{"formula": "ZrPd₅Ga", "sg": "P4/mmm, #123", "case": "uniaxial [001] strain of -1%", "xc": "DFT-PBEsol", "N(E) within ~0.2 eV of E_F [states/eV per atom]": 0.172, "ΔE vs. the undeformed cell [meV atom⁻¹]": 0.520, "stress along the uniaxial loading direction (positive for tension) [GPa]": -1.297}
{"formula": "CuCrTe₂", "sg": "R-3m, #166", "xc": "WC", "N(E) within ~0.2 eV of E_F [states/eV per atom]": 0.181, "average Fermi velocity [10⁵ m/s]": 3.049, "spin polarization P close to the Fermi level [%]": 70.36, "largest local magnetic moment (spin contribution) [μB]": 2.928}
{"formula": "In₄Se₃S₂", "sg": "C2/m, #12", "xc": "DFT-HSE06", "N(E) within ~0.2 eV of E_F [states/eV per atom]": 0.214}
{"formula": "MgLa₂FeO₆", "sg": "R-3, #148", "xc": "DFT-PBEsol", "N(E) within ~0.2 eV of E_F [states/eV per atom]": 0.521, "spin polarization P close to the Fermi level [%]": -100, "largest local magnetic moment (spin contribution) [μB]": 1.666}
{"formula": "Sr₂Ti₂Sb₂OF₂", "sg": "I4/mmm, #139", "xc": "DFT-PBEsol", "N(E) within ~0.2 eV of E_F [states/eV per atom]": 0.404}
{"formula": "Fe2Pd3Pt2Ni", "sg": "Pmm2", "xc": "DFT-r2SCAN", "remark": "doubtful", "N(E) within ~0.2 eV of E_F [states/eV per atom]": 0.745}
{"formula": "Mo4IrRhCu2", "sg": "P4/mmm", "case": "-1.5% biaxial strain in the (001) plane", "xc": "DFT (LDA)", "N(E) within ~0.2 eV of E_F [states/eV per atom]": 1.072}
{"formula": "IrSb", "sg": "F-43m", "xc": "TM", "N(E) within ~0.2 eV of E_F [states/eV per atom]": 0.583, "average Fermi velocity [10⁵ m/s]": 7.433, "energy relative to the P63/mmc phase [meV atom⁻¹]": 641.0}
{"formula": "CoFeAs", "sg": "F-43m, #216", "xc": "r²SCAN+SOC", "remark": "doubtful", "N(E) within ~0.2 eV of E_F [states/eV per atom]": 1.377, "largest local magnetic moment (spin contribution) [μB]": 2.623, "largest single-atom μ_orb (magnitude) [μB]": 0.069}
{"formula": "Pd2Pt6In", "sg": "Imm2", "case": "+0.75% biaxial strain in the (100) plane", "xc": "DFT-r2SCAN", "N(E) within ~0.2 eV of E_F [states/eV per atom]": 0.973, "ΔE vs. the undeformed cell [meV atom⁻¹]": 1.015, "average in-plane normal stress (+ tensile, − compressive) [GPa]": 1.259}
{"formula": "rutile NiO₂", "xc": "rVV10", "N(E) within ~0.2 eV of E_F [states/eV per atom]": 0.927, "spin polarization P close to the Fermi level [%]": -54.84, "largest local magnetic moment (spin contribution) [μB]": 0.214, "energy relative to the P-3m1 phase [meV atom⁻¹]": 80.86}
{"formula": "Ca₂TaCo₄Si₃", "sg": "P-4m2, #115", "case": "fixed Ca₂TaIr₄Si₃ cell", "xc": "DFT-r2SCAN", "N(E) within ~0.2 eV of E_F [states/eV per atom]": 0.737, "shear modulus (VRH average) [GPa]": 42.13, "modulus of elasticity (Hill average) [GPa]": 101.1, "C11 [GPa]": 130.5, "C12 [GPa]": 51.47, "C13 [GPa]": 34.69}